{"compound": "YTaSiGe", "space_group": "Pc", "system": "(2+2) SL", "method": "r²SCAN", "mean interatomic distance between silicon and its 2 nearest neighbouring atoms [Å]": 2.483, "mean interatomic distance between germanium and its 2 nearest neighbouring atoms [Å]": 2.555}